HSE06-D3(BJ)//r2SCAN+rVV10 run on amorphous SiO2 with 4.1 OH per nm², reaction O-H* + AlMe2(OiPr) → O-AlMe(OiPr)* + CH4 (first ligand exchange), 1.45 nm² cell (remark: r2SCAN+rVV10 missed its lab check on barriers; one patch of a glass that a learned potential made; the reference surface relaxed to a lower form) finished: forward reaction barrier from the adsorbed state = 0.72 eV, apparent barrier referenced to separated reactants = -1.10 eV, ΔE‡_rev (adsorbed products) = 1.21 eV